Simulation summary

1. MoTe₂, As_{Te} in a sheet, 12.5% As-doped: DFT-PBE (remark: doubtful) vacuum work function 5.03 eV
2. NbTaC₂ [P6̄m2, #187], (112̄0) face, 9.1 Å thick film: PW91 vacuum work function 3.95 eV
3. CuAl2-type CrSb₂ [I4/mcm, #140], (101) face, 4.3 Å thick film: DFT-PBE vacuum work function 3.99 eV
4. rock-salt TiN [Fm-3m], (110) surface, 5.9 Å film: WC vacuum work function 3.05 eV [measured: TiN (Fm-3m): work function = 4.5 eV]